{"formula": "Ta37Se30", "sg": "Pm", "xc": "r2SCAN+D4", "mean atomic volume [Å3/atom]": 20.5}
{"formula": "Ba25 O32 Ra7", "sg": "R-3m", "xc": "DFT (r2SCAN)", "mean atomic volume [Å3/atom]": 21.8}
{"formula": "Ga4 Ge6 N14 Zn3", "sg": "P3", "xc": "HSEsol", "mean atomic volume [Å3/atom]": 11.4}
{"formula": "Pd3Se4", "sg": "Fd-3m", "xc": "DFT (r2SCAN)", "mean atomic volume [Å3/atom]": 20.9}
{"formula": "Ag2CdSiSeS3", "sg": "Cm", "xc": "DFT (r2SCAN)", "mean atomic volume [Å3/atom]": 23.0}
{"formula": "Bi1 V1 Zr1", "sg": "I4/mmm", "case": "nonmagnetic calculation", "xc": "r2SCAN+rVV10", "mean atomic volume [Å3/atom]": 20.9}
{"formula": "Rb2BaTi2O6", "sg": "I4/mmm", "xc": "DFT (r2SCAN)", "mean atomic volume [Å3/atom]": 16.0}
{"formula": "As1 Mo4 O16 Rb5", "sg": "P-1", "xc": "DFT (r2SCAN)", "mean atomic volume [Å3/atom]": 17.9}